transition state of hydrogen in-diffusion at the (111) surface of molybdenum, the weakest-bound atom of a 15.5 H atoms/nm² adlayer (8 per cell), others kept on the surface, between its most stable site within 2.15 Å below the surface and that 2.15–4.3 Å deep
functional: rev-vdW-DF2
remark: the saddle leads to a state with another adatom moved
h_H above the clean-surface top atomic plane: -2.39 angstrom
nearest-neighbor H–Mo distance: 1.76 angstrom
minimum separation between this H and the remaining H adatoms: 3.15 angstrom
QTAIM charge of H: -0.47 e

amorphous indium gallium zinc oxide with an atomic ratio of In:Ga:Zn = 1:4:1, O atom (bonded to 1 In and 2 Ga at 1.84 to 2.19 Å), melt-quench model no. 8, without defects
functional: LAK on r2SCAN geometries
remark: such values missed their lab check; a learned potential made the glass
NQCC C_Q for ¹⁷O: 4.95 MHz